Computed values

| Formula | Space group | Theory | Result |
|---|---|---|---|
| CaY5Pd6 | Immm | r2SCAN meta-GGA | ε_2^inter(0.5 eV) 24; ε_2^inter(0.75 eV) 6.8; ε_2^inter(1 eV) 7.3; ε_2^inter(1.25 eV) 14; ε_2^inter(1.5 eV) 14; ε_2^inter(2 eV) 7.9 |
| La4Mg3Al | R-3m | r2SCAN meta-GGA | average Bader volume per La atom 30.6 Å³; average Bader volume per Mg atom 27.6 Å³; average Bader volume per Al atom 37.8 Å³ |
| TaMnNi14 | P4/mmm | r2SCAN meta-GGA | ΔH_f -0.1 eV atom⁻¹ |
| Nb4Ru5Pt | C2/m | r2SCAN meta-GGA | volume per atom 16 A^3/atom |
| Sr2MgGa3Ge4 | P-4m2 | r2SCAN meta-GGA | unscreened Drude plasma energy 5.41 eV; minimum unscreened plasma energy over polarizations 1.52 eV; lowest plasmon energy 13.29 eV; α_s (opaque sample) 41 %; luminous transmittance T_lum for a 10 nm thin film 19 %; energy width ΔE of the hyperbolic window 0.95 eV |
| Co3Au2Ga8 | Cmmm | r2SCAN meta-GGA | volume per atom 16 A^3/atom |
| TlGe3Br7 | C2/m | r2SCAN+rVV10 | ΔH_f -0.6 eV atom⁻¹ |
| TmCo4B | P6/mmm | r2SCAN meta-GGA | ε_2^inter(0.5 eV) 71; ε_2^inter(0.75 eV) 57; ε_2^inter(1 eV) 50; ε_2^inter(1.25 eV) 38; ε_2^inter(1.5 eV) 31; ε_2^inter(2 eV) 23 |
| Ta2NbMo | P4/mmm | r2SCAN meta-GGA | reflectance at 450 nm 51 %; reflectance at 550 nm 50 %; reflectance at 633 nm 55 %; reflectance at 650 nm 56 % |
| Pr3AsS5Cl2 | Cc | r2SCAN meta-GGA | 5d orbital population per Pr atom (occupied states) 1.7; 4s orbital population per As atom (occupied states) 1.7; DOS-weighted average of E − E_VBM over occupied As 4s states -10.23 eV; 4p orbital population per As atom (occupied states) 2.7; 3p orbital population per S atom (occupied states) 4.6; DOS-weighted average of E − E_VBM over occupied S 3p states -1.80 eV |
| Zr2NiSi3 | Fmmm | r2SCAN meta-GGA | elastic constant C11 222 GPa; elastic constant C12 78.1 GPa; elastic constant C13 82.0 GPa; elastic constant C22 329 GPa; elastic constant C23 125 GPa; elastic constant C33 322 GPa |
| Ca2Pd4InSn | P-3m1 | r2SCAN meta-GGA | ΔH_f -0.7 eV atom⁻¹ |
| LiInZrS4 | Imma | HSE06 hybrid DFT | calculated bandgap energy 2.1 eV |
| RbFeBr4 | P21/m | r2SCAN+U+rVV10 | V_zz at the Rb nucleus -1.15 ×10²¹ V/m²; Rb quadrupolar asymmetry parameter η_Q 0.81; size of the Rb NMR quadrupolar coupling C_Q 3.72 MHz; highest Rb NQR frequency 2.05 MHz; V_zz at the Fe nucleus -0.49 ×10²¹ V/m²; Fe quadrupolar asymmetry parameter η_Q 0.93 |
| Sc4Pt3Cu | R-3m | r2SCAN meta-GGA | 3d orbital population per Sc atom (occupied states) 1.8; Sc 3d-band center vs. E_F (occupied states) -2.83 eV; 5d orbital population per Pt atom (occupied states) 9.0; Pt 5d-band center vs. E_F (occupied states) -3.94 eV; 3d orbital population per Cu atom (occupied states) 9.7; Cu 3d-band center vs. E_F (occupied states) -3.25 eV |
| C16H24Cl6N2Pt | P-1 | r2SCAN+rVV10 | ΔH_f -0.3 eV atom⁻¹ |